{"compound": "amorphous Si3N4 surface terminated with 4.3 NH2 and 4.3 NH per nm²", "system": "etch step (*N)Si(OH)3 + H2O(g) → *NH + Si(OH)4(g) (H2O breaking the last Si-N back bond, with a neighbouring group of the surface as the proton's relay; once the site has reacted with 2 H2O), at the Si atom initially coordinated to three O at 1.62, 1.64 and 1.64 Å and one N at 1.75 Å, breaking the 1.75 Å bond, 1.16 nm² supercell", "method": "HSE06-D3(BJ)//r2SCAN+rVV10", "remark": "not checked against measurements; its edge-sharing tetrahedra may be unusually reactive; one patch of a glass that a learned potential made; one site of one small amorphous model; the surface is metastable, as it has a lower form", "E(separated products) − E(separated reactants) [eV]": 0.16, "final-state energy relative to the separated reactants (products still adsorbed) [eV]": -0.86, "desorption energy E_des of the volatile product [eV]": 1.01}
{"compound": "SiF4* → SiF3* + F* on Si-terminated HfSi(210) (b < c < a)", "method": "optB88-vdW//rev-vdW-DF2", "remark": "not checked against measurements", "reaction energy E_rxn, non-interacting separate adsorbates [eV]": -1.04}
{"compound": "H-containing amorphous SiOCN (11 at.% H, simulated as Si40O40N18C10H14)", "system": "reaction Si-C + H2S → Si-SH + H-C of one molecule with one Si-C bond, attacked site SiO_2N_1C_1, representative 1.88 Å bond, leaving C bound to 4 Si at 105°, 111° and 122° to it", "method": "rev-vdW-DF2 on r2SCAN+rVV10 geometries", "remark": "the same calculation in r2SCAN+rVV10 missed its lab check on reaction energies; the glass is a bond-switching model", "ΔE_rxn (vs. free molecule + empty glass, negative = favourable) [eV]": 0.92}
{"compound": "α-cristobalite SiO2(101) with 4.9 Q3 silanols per nm²", "system": "etch step (*O)3Si(OH) + HF(g) + NH3(g) → (*O)2SiF(OH) + *OH + NH3(g) (HF breaking the Si-O back bond, with NH3 as the proton's relay), 1.63 nm^2 surface supercell", "method": "HSE06-D3(BJ)//r2SCAN+rVV10", "remark": "not checked against measurements", "E_rxn, isolated reactants to isolated products [eV]": 0.06, "lowest reaction energy found among the sites, separated reactants to separated products [eV]": -0.38}
{"compound": "GaN (0001) slab carrying 0.75 F per top Ga", "system": "ligand transfer F* + SiHCl(CH3)2 → Cl* + SiHF(CH3)2, which hands Cl to a top Ga atom (originally bonded to 3 N and 3 F), 1.40 nm^2 surface supercell", "method": "rev-vdW-DF2//r2SCAN+rVV10", "remark": "not checked against measurements; other bonds change too; the polar slab has an unscreened field", "E_rxn, isolated reactants to isolated products [eV]": -0.60, "desorption energy of the product molecule [eV]": 0.99}
{"compound": "surface reaction HCOOH_ads → HCO_ads + OH_ads on Ir(111) with a Cl precoverage of 7.8 × 10¹⁴ atoms/cm²", "system": "cell cross-section 1.03 nm^2", "method": "optB88-vdW//rev-vdW-DF2", "remark": "not checked against measurements; the layer rearranges into a higher form than its reference, and a lower one may exist; the search may have missed a lower arrangement of the layer", "reaction energy E_rxn, non-interacting separate adsorbates [eV]": 0.63}
{"compound": "fragmentation of surface-bound Si3H8 into surface-bound SiH3SiH2 and SiH3 on silicon-terminated TaSi2(10-12) with 11.8 predeposited silicon atoms per square nanometer", "system": "cell cross-section 1.53 nm^2", "method": "optB88-vdW//rev-vdW-DF2", "remark": "not checked against measurements", "reaction energy E_rxn, non-interacting separate adsorbates [eV]": -1.27}
{"compound": "the reaction Al(CH3CH(CH2)CH3)2(Cp)* → Al(CH3CH(CH2)CH3)2* + (Cp)* on Al/Cu-terminated η2-CuAl(001) (axes b < c < a)", "method": "optB88-vdW//rev-vdW-DF2", "remark": "this method puts whole depositions too far uphill; an adsorbate's ring lies on the surface, and has nearly left its metal", "reaction energy E_rxn, non-interacting separate adsorbates [eV]": -0.26}
{"compound": "I loss from SiIOCH(CH3)2* to give SiOCH(CH3)2* and I* on Si-terminated C49-TiSi2(021) (a axis shortest, b axis longest)", "method": "r2SCAN+rVV10//rev-vdW-DF2", "remark": "not checked against measurements", "reaction energy E_rxn, non-interacting separate adsorbates [eV]": -0.79}
{"compound": "hydrogenated amorphous silicon, with 10% H (modelled as H12Si108)", "system": "reaction Si-H + H2S → Si-SH + H2 of one molecule with one Si-H bond, at one 1.5 Å bond picked for a low product, with the attacked Si bonded to 1 H and 3 Si, and the leaving H to 1 Si", "method": "r2SCAN+rVV10", "remark": "this method missed its lab check on reaction energies; a learned potential made the glass; some cells of the glass have a lower form", "ΔEr (free gas + empty glass → reacted glass + free gaseous byproduct, < 0 if favorable) [eV]": -0.67}
{"compound": "hydroxyl-covered α-Al2O3(0001) surface bearing 15.3 bridging OH groups nm⁻²", "system": "reaction O-H* + (O)2AlEt* → (O)3Al* + C2H6 (later ligand exchange; following O-H* + AlEt3 → O-AlEt2* + C2H6 and then O-H* + O-AlEt2* → (O)2AlEt* + C2H6; the grafted Al is bonded to two O and one OH of the surface), periodic surface cell, 1.37 nm²", "method": "HSE06-D3(BJ)//r2SCAN+rVV10", "remark": "not checked against measurements", "ΔE_rxn (separated products) [eV]": -0.06, "energy change of reaction up to the adsorbed products [eV]": -0.35, "desorption energy E_des (gaseous product) [eV]": 0.29}
{"compound": "the reaction CH3OH* → CH3O* + H* on Mo(321) precovered with 1.2 C6H6 per nm²", "system": "1.67 nm² cell", "method": "optB88-vdW//rev-vdW-DF2", "remark": "not checked against measurements", "reaction energy E_rxn, non-interacting separate adsorbates [eV]": -1.85}
{"compound": "the reaction ZrF4* + H* → ZrF3* + HF* on Si-terminated ZrSi2(021) (axes c < a < b)", "method": "RPBE//rev-vdW-DF2", "remark": "this method puts whole depositions too far uphill", "reaction energy E_rxn, non-interacting separate adsorbates [eV]": 1.15}
{"compound": "CH3CH2OH* → CH3CH2O* + H* on Rh(111) at a MeCp precoverage of 1.9 nm⁻²", "system": "cell cross-section 1.57 nm^2", "method": "optB88-vdW//rev-vdW-DF2", "remark": "not checked against measurements", "reaction energy E_rxn, non-interacting separate adsorbates [eV]": -0.11}
{"compound": "reaction Zr(CH3O)(MeCp)2(CH3)* → Zr(cyclo[C(CH3)CHCCHCH])(CH3O)(MeCp)(CH3)* + H* on Al-terminated D023-ZrAl3(110)", "method": "r2SCAN+rVV10//rev-vdW-DF2", "remark": "this method puts whole depositions too far uphill", "reaction energy E_rxn, non-interacting separate adsorbates [eV]": -0.39}
{"compound": "C96H54 model of a-C:H at 36 at% H", "system": "reaction C=C + HBr → C(Br)-CH of one molecule with one C=C bond, at one 1.34 Å bond picked as typical, with the attacked C bonded to 1 H and 2 C, and the double bond's other C to 3 C at angles of 114° and 123° to the bond", "method": "r2SCAN+rVV10", "remark": "this method missed its lab check on reaction energies; the glass is a bond-switching model", "ΔE_rxn (vs. free molecule + empty glass, negative = favourable) [eV]": 1.33}
{"compound": "reaction HfCp2Cl2* → HfCpCl2* + (Cp)* on Hf/N-terminated HfN(100)", "method": "r2SCAN+rVV10//rev-vdW-DF2", "remark": "this method puts whole depositions too far uphill", "reaction energy E_rxn, non-interacting separate adsorbates [eV]": -1.63}
{"compound": "non-crystalline SrTiO3", "system": "reaction Sr-O + NH3 → Sr-NH2 + H-O of one molecule with one Sr-O bond, at one 2.5 Å bond picked as typical, with the attacked Sr bonded to 8 O, and the leaving O to 1 Ti and 4 Sr at angles of 87°, 95°, 104° and 105° to the bond", "method": "PBE0-D3(BJ) on r2SCAN+rVV10 geometries", "remark": "the same calculation in r2SCAN+rVV10 missed its lab check on reaction energies; a learned potential made the glass; other bonds change too; the search is unsure in glasses with a metal; the attacked bond doesn't fully break", "ΔE_rxn (vs. free molecule + empty glass, negative = favourable) [eV]": 0.94}
{"compound": "the reaction CF* → C* + F* on Ru(0001) precovered with 5.9 I per nm²", "system": "1.02 nm² cell", "method": "r2SCAN+rVV10//rev-vdW-DF2", "remark": "not checked against measurements", "reaction energy E_rxn, non-interacting separate adsorbates [eV]": -0.27}
{"compound": "reaction CuI* + H* → Cu* + HI* on Al/Cu-terminated θ-CuAl2(101)", "method": "optB88-vdW//rev-vdW-DF2", "remark": "this method puts whole depositions too far uphill", "reaction energy E_rxn, non-interacting separate adsorbates [eV]": 1.56}
{"compound": "elementary step RuHF4* + H* → RuF4* + H2* on Al/Ru-terminated RuAl(110)", "method": "RPBE//rev-vdW-DF2", "remark": "this method puts whole depositions too far uphill", "reaction energy E_rxn, non-interacting separate adsorbates [eV]": -0.07}
{"compound": "Ge(111) surface with each topmost Ge atom bonded to one H atom", "system": "etch step (*Ge)SiF3 → *GeF + SiF2(g) (SiF2 leaving), supercell cross-section 1.25 nm²", "method": "HSE06-D3(BJ)//r2SCAN+rVV10 with a ωB97M-V cluster correction", "remark": "r2SCAN+rVV10 missed its lab check on desorption", "ΔE_rxn (to separated products) [eV]": 2.83, "desorption energy E_des of the volatile product [eV]": 0.39}
{"compound": "amorphous MgSiO3", "system": "reaction Mg-O + HCl → Mg-Cl + H-O of one molecule with one Mg-O bond, at one 1.88 Å bond picked for a low product, with the attacked Mg bonded to 4 O, and the leaving O to 1 Si and 2 Mg at angles of 118° and 119° to the bond", "method": "rev-vdW-DF2 on r2SCAN+rVV10 geometries", "remark": "the same calculation in r2SCAN+rVV10 missed its lab check on reaction energies; a learned potential made the glass; other bonds change too; the search is unsure in glasses with a metal; the molecule splits at another bond first; the attacked bond doesn't fully break", "ΔE_rxn (vs. free molecule + empty glass, negative = favourable) [eV]": -1.65}
{"compound": "non-crystalline La2O3", "system": "reaction La-O + CH3OH → La-OCH3 + H-O of one molecule with one La-O bond, search over bonds of this kind, lowest result", "method": "rev-vdW-DF2 on r2SCAN+rVV10 geometries", "remark": "the same calculation in r2SCAN+rVV10 missed its lab check on reaction energies; a learned potential made the glass; the search is unsure in glasses with a metal; may be too high, as the bonds picked for it gave no value; the attacked bond doesn't fully break", "ΔE_rxn (vs. free molecule + empty glass, negative = favourable) [eV]": -0.73}
{"compound": "CH3CHCH2(ads) → CH3CCH2(ads) + H(ads) on Al-terminated Ni2Al3(10-11)", "method": "RPBE//rev-vdW-DF2", "remark": "not checked against measurements", "reaction energy E_rxn, non-interacting separate adsorbates [eV]": 0.64}
{"compound": "reaction SiI* → I* + Si* on Si/Ti-terminated Ti5Si3(0001)", "method": "r2SCAN+rVV10//rev-vdW-DF2", "remark": "not checked against measurements; run without spin, with rev-vdW-DF2's change with spin added; the program warned about an electronic state", "reaction energy E_rxn, non-interacting separate adsorbates [eV]": -1.51}
{"compound": "Au(111) with 3.4×10¹⁴ cm⁻² F adsorbed on the terrace", "system": "etch step *AuF + *F → AuF2(g) (the Au is an adatom, and takes F from the terrace), 1.16 nm^2 surface supercell", "method": "rev-vdW-DF2//r2SCAN+rVV10", "remark": "not checked against measurements; its electronic state is in doubt; the open-shell product is less sure", "reaction energy including product desorption [eV]": 1.63, "desorption energy of the product molecule [eV]": 2.24}
{"compound": "SiHCl3(ads) → SiHCl2(ads) + Cl(ads) on Si-terminated CoSi2(111) at an Cl precoverage of 9.0 nm⁻²", "system": "cell cross-section 1.12 nm^2", "method": "rev-vdW-DF2", "remark": "not checked against measurements; the surface itself rearranges; the layer rearranges into a higher form than its reference, and a lower one may exist; may include a further rebuilding of the surface", "reaction energy E_rxn, non-interacting separate adsorbates [eV]": 1.71}
{"compound": "otherwise clean InP(110)", "system": "reaction Ga(CH3)2* → GaCH3* + CH3* (decomposition of an adsorbed fragment; the group's CH3 moves to a surface In atom that is bonded to its site, and its Ga atom bonds to a surface P atom that is two bonds from its site) at two bonded surface atoms (In-CH3 and P-Ga(CH3)2), 1.47 nm² cell", "method": "RPBE//r2SCAN+rVV10", "remark": "not checked against measurements", "ΔrE [eV]": 0.47, "reaction energy to the product, at the best site found [eV]": 0.15}
{"compound": "fluorinated C-type (bixbyite) In2O3(111) with 3.4 μ-F per nm²", "system": "etch step *InF + *O + HF(g) + HF(g) → *InF-F + *O-H + HF(g) (HF splitting its H-F bond over InF and O, with a second HF as the proton's relay), at a site with one In that starts bonded to O at 2.15, O at 2.16, O at 2.20, O at 2.25, O at 2.27 and F at 2.28 Å, 1.78 nm² cell", "method": "r2SCAN+rVV10", "remark": "not checked against measurements", "E(separated products) − E(separated reactants) [eV]": -1.19}
{"compound": "reaction SiN(C(CH3)(NCH3))(CH3)* → Me-amd* + Si* on Ni/Si-terminated NiSi(010) (axes b < a < c)", "system": "Me-amd: N,N'-dimethylacetamidinate", "method": "r2SCAN+rVV10//rev-vdW-DF2", "remark": "not checked against measurements", "reaction energy E_rxn, non-interacting separate adsorbates [eV]": -0.53}
{"compound": "reaction H2O* → OH* + H* on Si-terminated IrSi(011) (axes b < a < c) precovered with 5.1 OH per nm²", "system": "cell cross-section 1.57 nm^2", "method": "RPBE//rev-vdW-DF2", "remark": "not checked against measurements; the layer rearranges into a higher form than its reference, and a lower one may exist", "reaction energy E_rxn, non-interacting separate adsorbates [eV]": 0.25}